| crystal | symmetry | case | functional | remark | result |
|---|---|---|---|---|---|
| NiO5Ti2 | Cmcm | (001)-oriented surface, 4.9-Å-thick slab | HISS | - | ionisation energy 7.37 eV |
| W2MoAl3N6 | P3m1 | neutral W-on-Mo antisite, 48-atom cell, from the pure elements | r2SCAN | doubtful: the cells may differ in a second way, such as a distortion that only some of them made, so their differences needn't come from the stated change | E_form -0.02 eV |
| AlCo4Fe3 | P4/mmm | - | SCAN+rVV10 | - | electronic density of states near the Fermi level (within about 0.4 eV) 0.227 states/eV per atom; spin polarization ratio near the Fermi energy 34.24 %; largest atomic spin magnetic moment 2.995 Bohr magnetons |
| AlAs3In4P2 | Imm2 | neutral P-site vacancy (next to 4 In), periodic cell with 30 atoms | r2SCAN | - | mean outward relaxation of the nearest neighbours around the defect -0.267 Å; maximum host-atom displacement 0.314 Å |
| ClNaO2 | C2/c | (100)-oriented surface, 14.5-Å-thick slab | HSE06 | - | computed direct band gap 4.542 eV |
| PdTa | P4/nmm | Mo replacing Ta, substitution level 1/16 | r2SCAN+SOC | - | electronic density of states near the Fermi level (within about 0.4 eV) 0.613 states/eV per atom |
| GeO8Si2Sn | P2 | Bi replacing Sn, substitution level 1/4 | DD-RSH-CAM | doubtful | computed widest DOS gap near the Fermi level E_F 2.561 eV |
| CaGePt | Imm2 | Al replacing Pt, substitution level 1/8 | HSE06 | - | electronic density of states near the Fermi level (within about 0.4 eV) 0.232 states/eV per atom |
| Ga4NAs3 | Amm2 | - | optPBE-vdW | - | electronic density of states near the Fermi level (within about 0.4 eV) 0.140 states/eV per atom |
| WFe2Al | P4/mmm | (110) surface, 4.0 Å film | PBEsol | - | workfunction 4.84 eV |
| Ir3PtSi4Y2 | P-4m2 | neutral Pt on the Si site (site 3 of 3), periodic cell with 30 atoms | r2SCAN+D3(BJ) | - | electronic density of states near the Fermi level (within about 0.4 eV) 0.458 states/eV per atom |
| CGaV3 | Cmcm | (110)-oriented surface, 11.3-Å-thick slab | PBEsol | - | electronic density of states near the Fermi level (within about 0.2 eV) 0.783 states/eV per atom |
| La2Lu2SSeTe2 | P2/m | - | SOGGA | - | E_f -1.59 eV atom⁻¹ |
| Al2Ir3Mo | P4/mmm | (101)-oriented surface, 13.8-Å-thick slab | PBEsol | - | surface energy 2.92 J m⁻² |
| NSc2Sn | R-3m | (11-20)-oriented surface, 4.9-Å-thick slab | PBEsol | - | surface energy 1.65 J m⁻² |
| Hg2MgS8Zn5 | P3m1 | neutral Hg-site vacancy (site 1 of 2), pure-element reservoirs, 48-atom supercell | r2SCAN+D3(BJ)-ATM | - | E_form 2.40 eV |
| CuZr8 | I4/mmm | (001)-oriented surface, 8.4-Å-thick slab | PET-MAD-S 1.6 (machine-learned potential) | - | surface energy 1.62 J m⁻² |
| 1T-hafnium ditelluride | P-3m1 | nanosheet, 2L | r2SCAN+D3(BJ) | - | mean nearest-neighbour (NN) spacing 2.880 Å; height difference Δz between the highest and lowest atoms 10.26 Å; mean interlayer d-spacing 6.778 Å |
| Mo2RuTe4 | P-1 | - | PET-OMAD-S (machine-learned potential) | - | G_Hill 22.74 GPa; E_Hill 57.73 GPa; Voigt-Reuss-Hill Poisson ratio ν_VRH 0.269; longitudinal wave speed c_L in a polycrystal 3.038 km/s; v_t (polycrystal) 1.707 km/s; elastic Debye temperature θ_D 194.9 K |
| CaGa4 | I4/mmm | - | BEEF-vdW | doubtful: it includes the strain energy of another functional's geometry | E_f -0.33 eV atom⁻¹ |
| Pt3S5Se | Cm | nanosheet, 2L | r2SCAN+rVV10 | doubtful | electron band mass 0.38 m_0 |
| BrCl3O8U4 | - | nanosheet | optB86b-vdW+U+SOC | doubtful: it includes the strain energy of another functional's geometry | alloy formation energy referenced to the corresponding UO2Br and UO2Cl sheets -0.694 meV per atom |
| CoNiPdPt | I-4m2 | - | PBEsol | - | net magnetization 0.81 μ_B/atom |
| LiTaRuSi | F-43m | (110) surface, 19.1 Å film | HSE06 | - | workfunction 3.46 eV |
| Ba6NNa2P | P-3m1 | - | PBEsol | - | mean atomic volume 45.9 Å³/atom |
| La2ZrRh4Sb3 | P-4m2 | Pb substituting for Sb (5-fold site), 1 in 9 | PBEsol | doubtful: it relaxed to a cell whose proportions differ from the given one's by over 8% | electronic density of states near the Fermi level (within about 0.4 eV) 0.716 states/eV per atom |
| N2ScTa | P63/mmc | vanadium replacing Sc, substitution level 1/8 | SevenNet-l3i5 (machine-learned potential) | - | substitution energy E_sub 2.85 eV |
| ThCr2Si2-type Fe2Ge2Np | - | (100)-oriented surface, 4.0-Å-thick slab | TM | - | electronic density of states near the Fermi level (within about 0.2 eV) 0.692 states/eV per atom; spin polarization ratio near the Fermi energy 26.00 %; largest atomic spin magnetic moment 1.820 Bohr magnetons |
| Ni8Ge | I4/mmm | neutral Ni vacancy (next to 2 Ge and 10 Ni), 27-atom cell, Ge-rich | r2SCAN | - | E_form 1.08 eV |
| HTe2V | R3m | neutral vanadium-site vacancy, pure-element reservoirs, 28-atom supercell | TPSS | doubtful: it includes the strain energy of another functional's geometry | E_form 3.58 eV |
| AgCa6Pd5 | Cmmm | (010)-oriented surface, 7.4-Å-thick slab | HSE06 | doubtful: it includes the strain energy of another functional's geometry | surface energy 0.73 J m⁻² |
| 4H-NbSe2 | P-6m2 | - | BEEF-vdW | - | electronic density of states near the Fermi level (within about 0.4 eV) 0.753 states/eV per atom |